First-principles data

Fm-3m Al(111) on I4/mcm Ba3SiO5(001), fit 3
functional: r2SCAN+rVV10 with HSE06 band edges
remark: this method failed a lab check: a barrier's change between two metals on one substrate
n-type Schottky barrier: 1.99 eV
p-type Schottky barrier: 2.95 eV

Cu(001)/polar orthorhombic hafnia-type ZrO2(110) interface
functional: r2SCAN+rVV10 with HSE06 band edges
n-type Schottky barrier: 2.13 eV
expt.: Cu on ZrO2: Schottky barrier for electrons = 3.25 eV (ALD film on (100) Si, internal photoemission)

ThSe(100)/HfSiO4(110)
functional: r2SCAN+rVV10 with HSE06 band edges
remark: this method failed a lab check: a barrier's change between two metals on one substrate
n-type Schottky barrier: 1.51 eV
p-type Schottky barrier: 5.78 eV

Pt(001) on KCl(001) (rock salt structure)
functional: r2SCAN+rVV10 with HSE06 band edges
n-type Schottky barrier: 3.53 eV